| crystal | space group | system | functional | remark | effective mass of electrons [m_0] | lab value |
|---|---|---|---|---|---|---|
| wurtzite AlN | P63mc | +0.8% uniaxial strain along [0001] | PBE | - | 0.29 | - |
| Hf2 N2 O1 | Cmc2_1 | - | PBEsol | - | 0.83 | - |
| Cd1 Pb1 S2 | P3m1 | at p = 2 GPa | GLLB-SC | - | 0.46 | - |
| Al2 As1 Sb1 | P3m1 | uniaxial strain ∥ [0001]: +1% | r2SCAN | - | 0.12 | - |
| Br3 Cl3 Cs2 Sn2 | P4mm | under biaxial strain of -0.8% in the (110) plane | PBEsol | - | 0.31 | - |
| Sn2S3Se | P3m1 | +1% biaxial strain in the (0001) plane, other dimensions held | optB88-vdW | - | 0.36 | - |
| Al1 In1 N3 Sc1 | Cm | - | r2SCAN+rVV10 | - | 0.51 | - |
| 1T-stannic selenide | P-3m1 | - | TASK | - | 0.37 | electron mass = 0.4 m_e (single crystal, effective mass, n-type, uncertainty 0.2) |
| Mo1 S2 Se2 W1 | P-6m2 | - | GFN1-xTB (tight binding) | doubtful: it relaxed to a cell whose proportions differ from the given one's by over 8% | 0.83 | - |
| Cd2SnSiO6 | R3 | -3.6% biaxial strain in the (10-10) plane, other dimensions held | AM05 | - | 0.24 | - |
| titanium orthosilicate (TiSiO4) | P-3m1 | constrained to the GeSiO4 lattice | SCAN | - | 1.16 | - |
| Mo4 Se1 Te7 | P3m1 | under biaxial strain of +1.5% in the (0001) plane | PBE | doubtful: the gap is so narrow that the bands may be inverted | 0.77 | - |
| rock-salt silver monochloride | - | under biaxial strain of +0.5% in the (001) plane | PBEsol+D3(BJ) | - | 0.25 | unstrained AgCl (Fm-3m): electron mass = 0.43 m_e (polaron) |
| Be2 S1 Te1 | P-4m2 | - | LDA | doubtful | 0.35 | - |
| B7 N8 Sc1 | Cm | - | PBE+D3(BJ) | doubtful | 3.45 | - |
| alpha-caustic soda | Cmcm | under +3.6% shear between [100] and [010] | PBE | - | 0.49 | - |
| Cd3HgZn2Te6 | P3m1 | at 6 GPa | BLYP | - | 0.07 | - |
| As1 Br1 Zn2 | P2 | under biaxial strain of +1.6% in the (001) plane | GLLB-SC | - | 0.11 | - |
| Ca1 Hf1 O6 Pb1 Ti1 | Pm | at p = 12 GPa | r2SCAN | doubtful: the cells may differ in a second way, such as a distortion that only some of them made, so their differences needn't come from the stated change | 0.77 | - |
| Al1 Ga1 N3 Y1 | Imm2 | constrained to the InGaAlN3 lattice | revPBE | - | 0.20 | - |
| cubic CaZrO3 | Pm-3m | - | PBE | - | 0.53 | - |
| Li2 Nb1 O6 Ta1 | P4/m | at p = 10 GPa | MS2 | - | 0.47 | - |
| Ga3 In1 S2 Se2 | P3m1 | - | LDA | - | 0.12 | - |
| F2 H1 In1 | P4/mmm | biaxially strained by -2.4% in the (001) plane, cell otherwise fixed | PBEsol | - | 0.30 | - |